Simulation summary

Si, defect pair of a sulfur substitutional and a nickel interstitial, charge +1, spin 1/2, about C1 symmetry, nucleus: Ni with 1 S at 2.22 Å and 5 Si at 2.28 to 2.57 Å, part of the defect and with the most spin
functional: DFT-HSE06
remark: not checked against measurements
⁶¹Ni quadrupole coupling constant: -13.7 MHz
η<sub>EFG</sub>: 0.10

β-Si<sub>3</sub>N<sub>4</sub>(10-10) with 4.5 NH<sub>2</sub> and 4.5 NH per nm², after adsorbing 4.5 HF per nm², surface area of 1.32 nm² per cell
functional: r²SCAN+rVV10
change in the vacuum level from the unmodified surface, with potentials aligned deep in the slab: 0.28 eV

galena (PbS) (space group Fm-3m), interstitial B, with the pure elements as reservoirs
functional: rev-vdW-DF2 with HSE06 band edges
remark: a lower state may be missing; not checked against measurements
formation energy (E<sub>F</sub> = E<sub>g</sub>/2): 2.11 eV
most stable charge state with the Fermi level at midgap: 3 e

amorphous oxide with a metal composition of In:Ga:Zn = 2:3:1, In atom (with a share of the trapped electrons; neighbours O at 2.12, 2.19, 2.23 and 2.45 Å; nearest metal In at 2.75 Å; 2.91 Å from the defect) at interstitial H (charge -1; as a hydroxyl; nearest metals Ga at 2.5 Å, In at 2.7 Å, Ga at 2.9 Å, In at 2.9 Å and Ga at 3.1 Å)
functional: LAK ΔSCF on r²SCAN geometries
remark: not checked against measurements; a learned potential made the glass; metals trap two of the electrons, and in HSE06 such forms are almost never as stable as charge +1; without the cell's charged background, about 0.2 eV higher per unit of positive charge
In 3d core-level shift (CLS) from the mean In binding energy in the pristine film: -0.66 eV

reaction HI* → H* + I* on Rh(111) precovered with 1.3 hfac per nm², 1.57 nm² cell, hfac: hexafluoroacetylacetonate
functional: harmonic transition-state theory on r²SCAN+rVV10//rev-vdW-DF2
remark: the same calculation in rev-vdW-DF2 missed its lab check on clean surfaces' barriers; any barrier to entering the layer is left out; the saddle is mainly another motion than the bond's breaking; the slab's lower magnetic state isn't used
decadic logarithm of the reactive sticking coefficient at 300 °C in the absence of blocking by the layer: 0.0

bare Ru(0001), band of the Ru-O stretch of O bonded to Mo and Ru (mixed with the Mo-Cl stretch of Cl bonded to Mo; one mode per cell) at the reacting site after the step MoO2Cl2 → MoOCl2* + O*, 1.0 nm² cell
functional: rev-vdW-DF2
remark: the product may have lower forms
mean internuclear distance r of the bonds taking part in the stretch: 2.110 Å

wurtzite GaN (space group P63mc), Mg on Ga's site next to P on N's site, charge 0, spin 1/2, about C3v symmetry, nucleus: Ga with 3 N at 1.92 to 1.95 Å and 1 P at 2.23 Å, 2.23 Å from the atom with the most spin, mean of 3 alike
functional: PBEsol on HSE06 geometries
remark: the isotropic part lacks core polarization
Fermi contact term for ⁶⁹Ga: -28.8 MHz
b(⁶⁹Ga) (axial hf term, A∥ = a + 2b): 2.94 MHz

reaction of Ir(CH<sub>2</sub>CHCH<sub>2</sub>)(CO)<sub>3</sub> vapor with 9 equiv of H<sub>2</sub>O gas yielding solid iridium, 6 equiv of CO<sub>2</sub> gas and 23/2 equiv of H<sub>2</sub> gas
functional: r²SCAN+rVV10//rev-vdW-DF2
remark: this method missed its lab check, putting depositions too far uphill
electronic contribution to the reaction energy: 3.05 eV
free energy change of the reaction at 200 °C, 1 bar of each gas: -2.46 eV
free energy change of the reaction at 300 °C, 1 bar of each gas: -3.20 eV
free energy change of the reaction at 400 °C, 1 bar of each gas: -3.96 eV

4H-SiC, defect pair of chlorine on the carbon site and a vacancy on the silicon sublattice, hk configuration, C(h) and Si(k) sites, total magnetic moment 2 μ_B for q = +1 and 1 μ_B for q = 0
functional: DFT-HSE06
remark: the spin is unsure; such energies were too low in their lab check
E<sub>em</sub> for electron capture at q = +1 (vertical, if radiative): 1.32 eV
vertical photoionisation energy for electron release from charge state 0: 1.97 eV
vertical photoluminescence energy for hole capture at charge 0: 1.17 eV
vertical photoionisation energy for hole release from charge state +1: 1.82 eV

Al7BN8 (space group Cm), Hf on B's site, an ordered alloy
functional: DD-RSH-CAM
remark: a lower state may be missing; the carriers may be the host's own; a charge may not be stable; a further charge may be stable; this method missed its lab check
minimum stable charge state: -1 e

alpha-quartz SiO<sub>2</sub>, defect pair of aluminum on the silicon site and hafnium on the silicon site, charge 0, spin 1/2, about C1 symmetry, nucleus: O with 2 Si at 1.61 to 1.62 Å, 4.75 Å from the atom with the most spin
functional: r²SCAN on HSE06 geometries
remark: HSE06, which gave the structure, may spread the hole too far
oxygen-17 quadrupole coupling constant (QCC): -4.72 MHz
Voronoi spin population of the atom: 0.038 electrons

gaseous B(SH)3, name: tris(sulfanyl)borane
functional: G0W0@ωB97X-D3(BJ)//ωB97X-D3(BJ)
remark: not checked against measurements
vertical ionization energy from occupied level 7 (counted from the HOMO, degenerate levels as one): 22.7 eV
vertical ionization energy from occupied level 8 (counted from the HOMO, degenerate levels as one): 24.5 eV

a (101) superlattice of rutile TiO2 and HfO2, 3 and 1 cation planes in turn, stress-free, space group Pc
functional: DFT-PBEsol
remark: not checked against measurements; the rutile cell can't hold a distortion that may lower it
lowest Γ-point optical phonon frequency (48-atom cell, no LO-TO splitting): 58 cm^-1
Gamma-point frequency of the top optical branch (48-atom cell, nonanalytic term omitted): 808 cm^-1

outward diffusion of F at the Ru/Si-terminated CsCl-type RuSi(110) surface, 1.4 F atoms/nm², from its most stable site 2.15 to 4.3 Å deep to that up to 2.15 Å deep
functional: BEEF-vdW + harmonic transition-state theory on rescaled rev-vdW-DF2 geometries and vibrations
remark: not checked against measurements; the shallow and deep sites lie at nearly one depth; rough, as the saddle is mainly a motion of other atoms
log₁₀(k/s⁻¹) at 200 °C: 11.4
log₁₀(k/s⁻¹) at 300 °C: 11.7
log₁₀(k/s⁻¹) at 400 °C: 11.8

a single Re adatom on bare RuO2(110), including any reaction with the surface
functional: RPBE
remark: the same calculation in r2SCAN+rVV10 missed its lab check; it reacts with the surface, and a lower structure may well be missing; the slab's magnetism may be an artefact
adsorption energy relative to the isolated gas-phase atom (positive = exothermic): 6.48 eV

atomic Cl adsorbed on Ni/Si-terminated NiSi(111) precovered with 1.9 dmap per nm², 1.54 nm² cell, dmap: 1-dimethylamino-2-propoxide
functional: RPBE//rev-vdW-DF2
remark: the same calculation in rev-vdW-DF2 missed its lab check on clean surfaces; the layer has a lower arrangement that the search missed; the clean surface's cell may differ in width
change in adsorption energy relative to the clean surface (positive = weaker binding): 0.19 eV

hydroxylated α-Al<sub>2</sub>O<sub>3</sub>(0001) surface with 15.3 bridging OH groups per nm², band of the O-H stretch of OH bonded to two Al (2 modes per cell) at the reacting site after the step O-H* + O-SiMe2(NMe2)* → (O)2SiMe2* + HNMe2 (earlier: SiMe2(NMe2)2 binds at O-H and loses NMe2 as HNMe2), in-plane cell area of 1.4 nm²
functional: r²SCAN+rVV10
remark: such values missed their lab check in r2SCAN+rVV10; the product may have lower forms
harmonic vibrational frequency of the band's lowest mode: 3852 cm^-1
harmonic frequency ω of the band's highest-frequency mode: 3868 cm^-1

PtSSe/PtS<sub>2</sub> heterobilayer (PtSSe on top, Se-Pt-S from the bottom) with the top layer slid 1/6 of the long cell diagonal from AbC CaB stacking, AbC AbC at 1/3, sites lettered bottom first, anions capitalized, common strained lattice
functional: r²SCAN+rVV10
remark: not checked against measurements
ΔE relative to AbC AbC stacking: 59.60 meV per unit cell
vertical separation between the closest atomic planes of neighboring layers: 3.481 Å
electrostatic potential difference (vacuum above minus vacuum below): -629.0 mV

In (space group I4/mmm, No. 139), body-centered tetragonal, relaxed shear in the (011)[11-1] system
functional: DFT-r2SCAN
remark: in r2SCAN the structure is unstable, or nearly so, even before it's strained
volume strain ε<sub>V</sub> under 1.4% applied shear strain: 0.0 %
volume strain ε<sub>V</sub> under 2.4% applied shear strain: 0.0 %
volume strain ε<sub>V</sub> under 3% applied shear strain: 0.0 %
volume strain ε<sub>V</sub> under 3.5% applied shear strain: -0.1 %
volume strain ε<sub>V</sub> under 3.9% applied shear strain: 0.0 %
volume strain ε<sub>V</sub> under 4.4% applied shear strain: 0.0 %

elementary step SiH<sub>3</sub>Cl(ads) → SiH<sub>2</sub>Cl(ads) + H(ads) on PF<sub>3</sub>-precovered (2.9 nm⁻²) δ-Ni<sub>2</sub>Si(100) with Ni termination, indexed in the b < a < c setting, in-plane cell area 1.05 nm²
functional: r²SCAN+rVV10//rev-vdW-DF2
remark: the same calculation in rev-vdW-DF2 missed its lab check on clean surfaces' barriers
transition-state energy referenced to the vapor-phase reactant: -1.83 eV
change in transition-state energy from the clean surface, with both energies relative to the gas: 0.25 eV

a-GaZnO (Ga:Zn = 1:2), O atom (neighbours Ga at 1.87 Å (which has 4 O), Zn at 1.90 Å (4 O), Zn at 2.03 Å (4 O); 3.64 Å from the defect) at an O vacancy (charge 0; the missing O was bonded to 1 Ga and 2 Zn; nearest metals Zn at 1.3 Å, Ga at 1.6 Å, Zn at 2.2 Å, Zn at 3.4 Å and Ga at 3.4 Å)
functional: DFT-r2SCAN
remark: not checked against measurements; a learned potential made the glass; with the core hole its sign may differ
O 1s XPS binding energy shift (initial-state approximation) referenced to the mean of all O sites in the defect-free film: -0.59 eV
O 1s BE shift (initial state only, same atom, defective minus pristine): -0.65 eV

oxygen-deficient Sr-doped rutile TiO<sub>2</sub> (1 Ti-site Sr and 1 O vacancy in 12 f.u.), most stable of the configurations considered, sp. gr. P1, a ≤ b (ideal rutile axes), single domain at 0 K, cell fixed at its stress-free shape and volume
functional: DFT-PBEsol
remark: the same calculation in r2SCAN+rVV10 missed its lab check; the rutile cell is probably only metastable; the rutile cell is partly reconstructed; the rutile cell can't hold a distortion that may lower it; the cell is polar, so this may be a frozen ferroelectric's response; undoped rutile TiO2 comes out much too soft
isotropic average of the static dielectric tensor: 64.0
total (electronic + ionic) dielectric constant along a: 59.1
ε<sub>b</sub>(0): 67.9
static relative permittivity along the c axis: 65.0

Ge(111), with one H on each top Ge atom, etch step (*Ge)SiHCl2 + H(g) → *Ge• + SiH2Cl2(g) (H• breaking the last Si-Ge back bond, from the Si side), 1.25 nm² cell
functional: HSE06-D3(BJ)//r²SCAN+rVV10
remark: not checked against measurements; its electronic state is in doubt
overall reaction energy, separated reactants to separated products: -0.57 eV
reaction energy from the separated reactants to the adsorbed products, before desorption: -0.94 eV
desorption energy of the product molecule: 0.37 eV

Pt (space group Fm-3m, No. 225), interstitial He at the 60° dislocation with Burgers vector b = 1/2⟨110⟩, b = 1/2⟨110⟩, ξ ∥ ⟨110⟩, (111) glide plane, defect repeated periodically every 8.3 Å along the line
functional: RPBE on PBEsol geometries
remark: the same calculation in r2SCAN missed its lab check in other metals
segregation energy to the dislocation, sign chosen so that positive means attraction: 2.33 eV